{"compound": "tetragonal HfSiO4", "space_group": "I41/amd", "system": "complex of P substituting for Si and La substituting for Hf (P_{Si}–La_{Hf}), charge -1, spin 1/2, about C1 symmetry", "method": "DD-PBE0 on HSE06 geometries", "remark": "this charge is never the stable one", "net spin on all the Hf atoms [electrons]": 0.03, "net spin on all the La atoms [electrons]": 0.00, "net spin on all the O atoms [electrons]": 0.47, "net spin on all the P atoms [electrons]": 0.49, "net spin on all the Si atoms [electrons]": 0.01}
{"compound": "monoclinic HfO2", "space_group": "P21/c", "system": "complex of Ti substituting for Hf and S substituting for O (Ti_{Hf}–S_{O}), charge +1, spin 1/2, on the O site with 3 Hf at a mean 2.08 Å, about C1 symmetry", "method": "PBEsol on HSE06 geometries", "remark": "this charge is never the stable one", "net spin on all the Hf atoms [electrons]": 0.04, "net spin on all the O atoms [electrons]": 0.48, "net spin on all the S atoms [electrons]": 0.47, "net spin on all the Ti atoms [electrons]": 0.01}
{"compound": "HfZrO4", "space_group": "Pc", "system": "complex of an O vacancy and Y substituting for Hf (V_{O}–Y_{Hf}), polar orthorhombic phase, Hf and Zr in alternate (001) planes, charge 0, spin 1/2, on the O site with 2 Hf and 1 Zr at a mean 2.11 Å, about C1 symmetry", "method": "HSE06", "net spin on all the Hf atoms [electrons]": 0.15, "net spin on all the O atoms [electrons]": 0.34, "net spin on all the Y atoms [electrons]": 0.19, "net spin on all the Zr atoms [electrons]": 0.31}
{"compound": "low quartz (SiO2)", "system": "complex of P substituting for Si and Hf substituting for Si (P_{Si}–Hf_{Si}), charge 0, spin 1/2, about C1 symmetry", "method": "HSE06", "remark": "this charge is never the stable one", "net spin on all the Hf atoms [electrons]": 0.00, "net spin on all the O atoms [electrons]": 0.42, "net spin on all the P atoms [electrons]": 0.55, "net spin on all the Si atoms [electrons]": 0.03}